Calculations on trigonal Mg3Cd5S5Te3 [P3m1, no. 156] with r2SCAN (remark: without LO-TO splitting) yield an ω_max(Γ) of 374 cm^-1.
Calculations on monoclinic C2Cl4S2 [P2_1/c, no. 14] with G0W0+BSE yield an electron–hole binding energy of the lowest direct excitonic state of 2.058 eV, an excitation energy of the lowest-lying bright excitonic state of 5.230 eV and a 589 nm refractive index with excitonic contributions included of 1.862.
Calculations on cubic LiLuRuH6 (lithium lutetium ruthenium hydride) [F-43m, no. 216] with vdW-DF2 yield a volume per atom of 9 Å³ per atom.
With LDA, we obtain for tetragonal K2Li2SSe [P4mm, no. 99] a volume per atom of 21 Å³ per atom.
With r2SCAN, we obtain for orthorhombic LaIr2B2 (lanthanum iridium boride) [Fddd, no. 70] an electron-phonon coupling constant λ of 0.594 and a conduction-electron mean free path at 300 K of 4.003 nm.
Calculations on tetragonal Cs4H3F [I4/mmm, no. 139] with WC (remark: doubtful: it includes the strain energy of another functional's geometry) yield an E_form of -0.8 eV atom⁻¹.
With HSE06, we obtain for rhombohedral Cd3ZnSe4 (cadmium zinc selenide) [R3m, no. 160] (P = 1 GPa) a change in cell volume of -1.823 %.
Calculations on hexagonal V4AuC2P [P-6m2, no. 187] with PBEsol+DMFT yield a largest persistent d-electron local moment in the paramagnet of 0.229 μB, a maximum instantaneous local moment of a d shell of 1.796 μB and a quasiparticle mass renormalization of 1.216.